DFT (r2SCAN) gives KYP2O6 (C2/c) an E(VB) − E(VB−1) of 0.07 eV.